Simulation summary

When Zr3RuZn2 (P-3m1) is calculated with r²SCAN, the resistivity times mean free path along worst axis is 47.8 ×10⁻¹⁶ Ω m². We ran r²SCAN on HfPt₂Au (Pmmn) and found that its resistivity times mean free path along worst axis is 20.1 ×10⁻¹⁶ Ω m². We ran r²SCAN on Ni₂RhPt (I4/mmm) and found that its resistivity times mean free path along worst axis is 6.16 ×10⁻¹⁶ Ω m² and its spin polarisation of current is 8 %. We ran r²SCAN on Ca₂ScPd₃ (P4/mmm) and found that its resistivity times mean free path along worst axis is 14.1 ×10⁻¹⁶ Ω m². When Nd2Ni12As7 (P-6) is calculated with r²SCAN, the resistivity times mean free path along worst axis is 54.1 ×10⁻¹⁶ Ω m². When La₅CoIrAu₂ (Cmc2₁) is calculated with r²SCAN, the resistivity times mean free path along worst axis is 66.5 ×10⁻¹⁶ Ω m². When BaMg₅Au₃ (Cmcm) is calculated with r²SCAN, the resistivity times mean free path along worst axis is 28.9 ×10⁻¹⁶ Ω m². When NdCoSi₃ (I4mm) is calculated with r²SCAN, the resistivity times mean free path along worst axis is 21.3 ×10⁻¹⁶ Ω m². When TaNb2Ru5 (Pbam) is calculated with r²SCAN, the resistivity times mean free path along worst axis is 32.8 ×10⁻¹⁶ Ω m². We ran r²SCAN on SrNi₃Zn₉ (C2/m) and found that its resistivity times mean free path along worst axis is 16.2 ×10⁻¹⁶ Ω m². When Ba₃Pt₂Sb₃ (Cmcm) is calculated with r2SCAN+rVV10, the resistivity times mean free path along worst axis is 802 ×10⁻¹⁶ Ω m². We ran r²SCAN on Sr₂Cu₄InGe₃ (P4̄m2) and found that its resistivity times mean free path along worst axis is 18.1 ×10⁻¹⁶ Ω m². When Zr2Cr2Si2C (C2/m) is calculated with r²SCAN, the resistivity times mean free path along worst axis is 35.5 ×10⁻¹⁶ Ω m². When Rh₃B₂ (R3̄c) is calculated with r²SCAN, the resistivity times mean free path along worst axis is 12.9 ×10⁻¹⁶ Ω m². When MgTiNb (P4/nmm) is calculated with r²SCAN, the resistivity times mean free path along worst axis is 15.3 ×10⁻¹⁶ Ω m². When Zn₅Ga₇ (C2/m) is calculated with r²SCAN, the resistivity times mean free path along worst axis is 17.1 ×10⁻¹⁶ Ω m².